formula, space group, case, measured, theory, remark, result
tetragonal ordered HfPdCuIn0.5Ga0.5, No. 115, "neutral N_i, 32 atoms/cell", -, DFT (r2SCAN), -, maximum host-atom displacement 0.489 angstrom
hexagonal Mg14YMn, No. 187, -, -, DFT-PBEsol, -, unit-cell edge length a 6.401 angstrom; c lattice constant 10.14 angstrom
Ga5As2Sb3, I-4m2, -, -, DFT (r2SCAN), -, average volume per atom 26.3 A^3/atom
trigonal Ta3MoC2, No. 156, "Si_C (next to 3 Mo and 3 Ta), substituted fraction x = 1/8", -, BEEF-vdW, -, "near-Fermi-level density of states (DOS, window half-width ≈ 0.4 eV) 0.397 states/eV per atom"
orthorhombic Ag2SnS2Se (100), No. 36, 18.3-Å-thick slab, -, HISS+SOC, -, EA 4.25 eV
VIr2Co, P4/mmm, -, -, r2SCAN+SOC, -, "near-Fermi-level density of states (DOS, window half-width ≈ 0.4 eV) 0.633 states/eV per atom"
monoclinic Sr2LaTaO6, No. 12, -, -, hybrid DFT (HSE06), -, average volume per atom 15.1 A^3/atom
monoclinic ordered Hf0.25Zr0.25Ti0.5NiSi, No. 8, -, -, SevenNet-l3i5 (machine-learned potential), doubtful: it relaxed to a cell whose proportions differ from the given one's by over 8%, heat of formation -0.48 eV atom⁻¹
TaMo3ReS10, -, "W substituting for Mo (site 3 of 3) in a sheet, 1 in 6", -, HISS, -, EA 4.61 eV
monoclinic ordered CsCuCdSe1.5S0.5, No. 8, -, -, hybrid DFT (HSE06), doubtful: the cell and its end members may not have kept one structure, "E_mix (ref. CsCuCdSe2 and CsCuCdS2, both Cmme) 1.385 meV atom⁻¹"
Sc7NiCl12, R-3, "Ca substituting for Sc (next to 6 Cl), 1 in 14", -, DFT (r2SCAN), -, total spin moment ms of the cell 1 μ_B; maximum site-projected spin moment 0.550 μ_B
BaRh2Sb, R-3m, "(11-20) surface, 6.7 Å film", -, hybrid DFT (HSE06), -, vacuum work function 3.42 eV
tetragonal Ca5Ag4Zn (110), No. 123, 5.2-Å-thick slab, -, DFT (r2SCAN), -, avg. NN distance rNN 2.990 angstrom; slab thickness d between the centres of the outermost atoms 2.921 angstrom; minimum distance between any two atoms 2.977 angstrom
cubic In2MnZnF6, No. 225, "Al_Zn, substituted fraction x = 1/4", -, hybrid DFT (HSE06), "doubtful: the moment doesn't fit the electron count, so bands are partly filled on this k-mesh", calculated largest spacing between adjacent energy levels near the Fermi level 3.502 eV; calculated E_gap (HOMO-LUMO) 0.000 eV; total spin moment ms of the cell 19.75 μ_B; maximum site-projected spin moment 4.643 μ_B
tetragonal Ag3AsS4, No. 121, -, -, optPBE-vdW, doubtful: it includes the strain energy of another functional's geometry, heat of formation -0.14 eV atom⁻¹
tetragonal Au3InSb2 (100), No. 139, 7.9-Å-thick slab, -, PET-MAD-S 1.6 (machine-learned potential), -, specific surface energy 0.57 J/m²
CdI2-type HfS2, -, "two-dimensional structure, 3L", -, r2SCAN+D3(BJ), -, cleaving energy 0.35 J/m²
cubic TiNbCo6, No. 225, -, -, DFT (r2SCAN), -, "near-Fermi-level density of states (DOS, window half-width ≈ 0.4 eV) 0.968 states/eV per atom"
orthorhombic Zr2Co2Al (100), No. 71, 8.0-Å-thick slab, -, hybrid DFT (HSE06), -, calculated VBM–CBM gap 0.00 eV
PdSn, -, "film, in (110) orientation,, ~10 Å thick, outermost Sn replaced by Si", -, HISS, -, calculated VBM–CBM gap 0.00 eV
V6IrAl, Pm-3, "neutral Ir-on-Al antisite, 32-atom cell, from the pure elements", -, hybrid DFT (HSE06), doubtful: it includes the strain energy of another functional's geometry, defect formation energy -1.46 eV
cubic TaNbVW (110), No. 216, 4.5-Å-thick slab, -, hybrid DFT (HSE06), -, "near-Fermi-level density of states (DOS, window half-width ≈ 0.2 eV) 1.293 states/eV per atom"
tetragonal NaBaAgSnSe4 (100), No. 82, 11.1-Å-thick slab, -, DFT-PBEsol, -, specific surface energy 0.26 J/m²
Cd4Hg2MgZnTe8, P1, -, -, DFT-PBEsol, -, average volume per atom 33.4 A^3/atom
trigonal Rh3Ge2, No. 164, "Al_Ge, substituted fraction x = 1/12", -, DFT (r2SCAN), doubtful, "near-Fermi-level density of states (DOS, window half-width ≈ 0.4 eV) 0.320 states/eV per atom"
trigonal Mo2C, No. 162, -, "Mo2C (hexagonal, P63/mmc): formation enthalpy = -11 kcal/mol", DFT-PBEsol, -, heat of formation -0.19 eV atom⁻¹
hexagonal Hf6MnAs2, No. 189, -, -, hybrid DFT (HSE06), -, calculated VBM–CBM gap 0.00 eV
cubic WPt12, No. 204, -, -, DFT (r2SCAN), -, "near-Fermi-level density of states (DOS, window half-width ≈ 0.4 eV) 1.024 states/eV per atom"
orthorhombic GaAlBAs3 (010), No. 44, 11.3-Å-thick slab, -, DFT (LDA), doubtful: it includes the strain energy of another functional's geometry, specific surface energy 0.84 J/m²
YbRu2P2, I4/mmm, "neutral Ru-on-Yb antisite, 25-atom cell, from the pure elements", -, DFT-PBEsol, -, defect formation energy 4.10 eV
monoclinic ordered ZnGa2Se2.5S1.5, No. 6, -, -, DFT (LDA), doubtful: it includes the strain energy of another functional's geometry, "E_mix (ref. ZnGa2Se4 and ZnGa2S4, both R3m) 5.351 meV atom⁻¹"
cubic LiZrNiIn, No. 216, -, -, sX-LDA, -, calculated largest spacing between adjacent energy levels near the Fermi level 0.216 eV; calculated E_gap (HOMO-LUMO) 0.216 eV